polar orthorhombic (Pca21) HfO2 with Li on 6.25% of the cation sites and compensating vacancies on 4.69% of the O sites (stress-free, one quasi-random Hf30Li2O61 cell) was studied in r2SCAN+rVV10, where its effective number of nearest neighbors of Li equals 4.1, its average length of bonds to Li equals 2.036 Å, its effective number of nearest neighbors of Hf equals 6.5, its average length of bonds to Hf equals 2.120 Å, its effective number of nearest neighbors of O equals 3.4 and its average length of bonds to O equals 2.118 Å.